BaCrSe2F in P21/m
functional: DFT-r2SCAN
Ba 5p electron count per atom (filled states): 6.0
occupied Ba 5p band centre relative to the VBM: -12.66 eV
Cr 3d electron count per atom (filled states): 4.5
occupied Cr 3d band centre relative to the VBM: -1.98 eV
Se 4p electron count per atom (filled states): 4.9
occupied Se 4p band centre relative to the VBM: -2.13 eV

NpPbRbO₆ in Imma
functional: DFT-r2SCAN
Np 6d electron count per atom (filled states): 1.7
occupied Np 6d band centre relative to the VBM: -3.28 eV
Np 5f electron count per atom (filled states): 3.5
occupied Np 5f band centre relative to the VBM: -2.08 eV
O 2p electron count per atom (filled states): 4.6
occupied O 2p band centre relative to the VBM: -2.03 eV

Ir₉FeCr₂ in P4/mmm
functional: DFT-r2SCAN
Cr 3d electron count per atom (filled states): 5.0
centre of gravity of the occupied Cr 3d states with respect to the Fermi energy: -2.55 eV
Fe 3d electron count per atom (filled states): 6.5
centre of gravity of the occupied Fe 3d states with respect to the Fermi energy: -3.76 eV
Ir 5d electron count per atom (filled states): 7.9
centre of gravity of the occupied Ir 5d states with respect to the Fermi energy: -3.70 eV

GaCu₂Rh₅B₂ in P4/mbm
functional: DFT-r2SCAN
Rh 4d electron count per atom (filled states): 8.3
centre of gravity of the occupied Rh 4d states with respect to the Fermi energy: -2.74 eV
Cu 3d electron count per atom (filled states): 9.7
centre of gravity of the occupied Cu 3d states with respect to the Fermi energy: -2.01 eV
Ga 4s electron count per atom (filled states): 1.1
centre of gravity of the occupied Ga 4s states with respect to the Fermi energy: -7.37 eV

CsNaBi in P-1
functional: r²SCAN+rVV10
Cs 5p electron count per atom (filled states): 6.0
occupied Cs 5p band centre relative to the VBM: -10.04 eV
Bi 6s electron count per atom (filled states): 1.8
occupied Bi 6s band centre relative to the VBM: -9.89 eV
Bi 6p electron count per atom (filled states): 4.3
occupied Bi 6p band centre relative to the VBM: -1.20 eV

K2PaPuO6 in P4/mmm
functional: r²SCAN+U
K 3p electron count per atom (filled states): 6.0
occupied K 3p band centre relative to the VBM: -12.06 eV
Pa 6d electron count per atom (filled states): 1.6
occupied Pa 6d band centre relative to the VBM: -3.01 eV
Pa 5f electron count per atom (filled states): 1.5
occupied Pa 5f band centre relative to the VBM: -1.84 eV

wurtzite ZnS in P6₃mc
functional: DFT-r2SCAN
Zn 3d electron count per atom (filled states): 10
occupied Zn 3d band centre relative to the VBM: -6.14 eV
S 3p electron count per atom (filled states): 5.2
occupied S 3p band centre relative to the VBM: -2.63 eV

Rb₆Si₁₀O₂₃ in Amm2
functional: DFT-r2SCAN
Rb 4p electron count per atom (filled states): 6.0
occupied Rb 4p band centre relative to the VBM: -8.82 eV
Si 3p electron count per atom (filled states): 0.9
occupied Si 3p band centre relative to the VBM: -4.96 eV
O 2p electron count per atom (filled states): 5.2
occupied O 2p band centre relative to the VBM: -2.95 eV

Sn₂Ni₃Sr₂ in Pmma
functional: DFT-r2SCAN
Ni 3d electron count per atom (filled states): 9.0
centre of gravity of the occupied Ni 3d states with respect to the Fermi energy: -1.53 eV
Sn 5s electron count per atom (filled states): 1.6
centre of gravity of the occupied Sn 5s states with respect to the Fermi energy: -7.72 eV
Sn 5p electron count per atom (filled states): 3.6
centre of gravity of the occupied Sn 5p states with respect to the Fermi energy: -2.55 eV

Al₄W₃Ge₂ in C2
functional: DFT-r2SCAN
Ge 4p electron count per atom (filled states): 2.8
centre of gravity of the occupied Ge 4p states with respect to the Fermi energy: -4.22 eV

Ru₂Zr₃ in P4/mmm
functional: DFT-r2SCAN
Zr 4d electron count per atom (filled states): 3.0
centre of gravity of the occupied Zr 4d states with respect to the Fermi energy: -2.27 eV
Ru 4d electron count per atom (filled states): 7.4
centre of gravity of the occupied Ru 4d states with respect to the Fermi energy: -2.71 eV

InSn4 in Immm
functional: DFT-r2SCAN
In 5s electron count per atom (filled states): 1.4
centre of gravity of the occupied In 5s states with respect to the Fermi energy: -4.45 eV
In 5p electron count per atom (filled states): 1.7
centre of gravity of the occupied In 5p states with respect to the Fermi energy: -4.06 eV
Sn 5s electron count per atom (filled states): 1.7
centre of gravity of the occupied Sn 5s states with respect to the Fermi energy: -6.49 eV

Rh₃La₂Ge₅ in Ibam
functional: DFT-r2SCAN
La 5d electron count per atom (filled states): 2.2
centre of gravity of the occupied La 5d states with respect to the Fermi energy: -2.75 eV
La 4f electron count per atom (filled states): 0.2
centre of gravity of the occupied La 4f states with respect to the Fermi energy: -1.92 eV
Rh 4d electron count per atom (filled states): 8.3
centre of gravity of the occupied Rh 4d states with respect to the Fermi energy: -2.77 eV

Na2CaNpO4 in P2/m
functional: r²SCAN+U
Np 6d electron count per atom (filled states): 1.5
occupied Np 6d band centre relative to the VBM: -3.91 eV
Np 5f electron count per atom (filled states): 3.8
occupied Np 5f band centre relative to the VBM: -1.09 eV
O 2p electron count per atom (filled states): 5.0
occupied O 2p band centre relative to the VBM: -3.09 eV

TiZrPb₂O₆ in Pm
functional: DFT-r2SCAN
Pb 6s electron count per atom (filled states): 1.8
occupied Pb 6s band centre relative to the VBM: -5.65 eV
Pb 6p electron count per atom (filled states): 0.9
occupied Pb 6p band centre relative to the VBM: -3.23 eV
Zr 4d electron count per atom (filled states): 1.8
occupied Zr 4d band centre relative to the VBM: -3.53 eV

Rh₄La₂GeSb₃ in P4̄m2
functional: DFT-r2SCAN
Ge 4s electron count per atom (filled states): 1.4
centre of gravity of the occupied Ge 4s states with respect to the Fermi energy: -8.84 eV
Ge 4p electron count per atom (filled states): 2.7
centre of gravity of the occupied Ge 4p states with respect to the Fermi energy: -3.23 eV
Sb 5s electron count per atom (filled states): 1.5
centre of gravity of the occupied Sb 5s states with respect to the Fermi energy: -10.24 eV

NbTeI₃ in P2/c
functional: r²SCAN+rVV10
I 5p electron count per atom (filled states): 5.2
occupied I 5p band centre relative to the VBM: -2.53 eV

GaIr₆Ti₅ in Immm
functional: DFT-r2SCAN
Ti 3d electron count per atom (filled states): 2.8
centre of gravity of the occupied Ti 3d states with respect to the Fermi energy: -2.71 eV
Ir 5d electron count per atom (filled states): 8.0
centre of gravity of the occupied Ir 5d states with respect to the Fermi energy: -3.41 eV
Ga 4s electron count per atom (filled states): 1.2
centre of gravity of the occupied Ga 4s states with respect to the Fermi energy: -7.90 eV

PdBa₂As₂ in C2/m
functional: r²SCAN+rVV10
As 4p electron count per atom (filled states): 4.3
centre of gravity of the occupied As 4p states with respect to the Fermi energy: -1.94 eV

GaNi₂Mg₆ in Immm
functional: DFT-r2SCAN
Ni 3d electron count per atom (filled states): 9.1
centre of gravity of the occupied Ni 3d states with respect to the Fermi energy: -1.74 eV
Ga 4s electron count per atom (filled states): 1.7
centre of gravity of the occupied Ga 4s states with respect to the Fermi energy: -6.52 eV
Ga 4p electron count per atom (filled states): 3.6
centre of gravity of the occupied Ga 4p states with respect to the Fermi energy: -2.70 eV

andalusite-type Al₂GeO₅
functional: DFT-r2SCAN
Al 3p electron count per atom (filled states): 0.7
occupied Al 3p band centre relative to the VBM: -3.78 eV
Ge 4s electron count per atom (filled states): 0.5
occupied Ge 4s band centre relative to the VBM: -7.57 eV
Ge 4p electron count per atom (filled states): 1.0
occupied Ge 4p band centre relative to the VBM: -4.51 eV

Ir2FeSi in P4/mmm
functional: DFT-r2SCAN
Ir 5d electron count per atom (filled states): 8.1
centre of gravity of the occupied Ir 5d states with respect to the Fermi energy: -3.83 eV
Fe 3d electron count per atom (filled states): 6.5
centre of gravity of the occupied Fe 3d states with respect to the Fermi energy: -3.52 eV
Si 3p electron count per atom (filled states): 2.7
centre of gravity of the occupied Si 3p states with respect to the Fermi energy: -6.28 eV

GaRh₄Sr₂Sb₃ in P4̄m2
functional: DFT-r2SCAN
Sb 5s electron count per atom (filled states): 1.6
centre of gravity of the occupied Sb 5s states with respect to the Fermi energy: -10.19 eV
Sb 5p electron count per atom (filled states): 3.5
centre of gravity of the occupied Sb 5p states with respect to the Fermi energy: -3.73 eV

SnCa₃N in Pm3̄m
functional: DFT-r2SCAN
Sn 5s electron count per atom (filled states): 1.7
centre of gravity of the occupied Sn 5s states with respect to the Fermi energy: -6.49 eV
Sn 5p electron count per atom (filled states): 4.1
centre of gravity of the occupied Sn 5p states with respect to the Fermi energy: -0.89 eV
N 2p electron count per atom (filled states): 4.9
centre of gravity of the occupied N 2p states with respect to the Fermi energy: -1.33 eV